Task: estimate the PBE0-D3(BJ) result for the gas-phase reaction VO(OiPr)3 → VO(OiPr)2 + OiPr.
Answer: V-O internuclear distance to the outgoing ligand in the undissociated reactant 1.754 angstrom, total bond order to the leaving ligand (Wiberg-Mayer analysis) 0.95, relaxed force constant of the cleaved bond, before cleavage 400 N/m, sum of Bader atomic charges over the leaving ligand in the reactant -0.49 e and bond snapping energy (electronic, unrelaxed fragments) 390 kJ/mol